Calculated properties

initially bare TiN(100) after substitution of 5.6 N per nm², each by 3 F, removal of one surface atom as TiF(g), surface unit cell of 0.71 nm² by rev-vdW-DF2//r²SCAN+rVV10 (remark: not checked against measurements; a rebuilt layer, which a real surface needn't reach; an upper bound) → removal energy (at the easiest site found, with any ligands taken from the surface) 5.37 eV
Si(110) with one H on every top Si atom after H→F exchange of 7.2 per nm², removal of one surface atom as SiF4(g), surface unit cell of 1.25 nm² by HSE06//r²SCAN+rVV10 (remark: not checked against measurements; an upper bound) → removal energy (at the easiest site found, with any ligands taken from the surface) 2.97 eV